DFT results

Formula, Symmetry, Method, Remark, Lowest zone-centre optic mode frequency (negative when imaginary) [cm-1]
BaCoRhGe2, "I-4m2, No. 119", PET-OMat-S (machine-learned potential), -, 89.12
TlSbO4, "Cmmm, No. 65", PBEsol, -, -38.36
Cs2ZnSnTe4, "I-42m, No. 121", PET-MAD-S 1.6 (machine-learned potential), -, 40.14
MgAuAg3, Cmcm, EAM (force field), doubtful: it relaxed to a cell whose proportions differ from the given one's by over 8%, 60.25
Sc6Te2Se, C2/m, PBEsol, -, 80.26
La4RuZn2, "C2/m, No. 12", PET-OMAD-S (machine-learned potential), -, 37.10
InAl2P2As, "P63mc, No. 186", PBEsol, -, 32.44
HfTiSi, "P-62m, No. 189", PBEsol, -, 119.8